Calculated properties

C8NbSi2Ti4V [Pm] | r2SCAN | mean distance d_avg of the 4 nearest atoms from the V site: 1.948 Å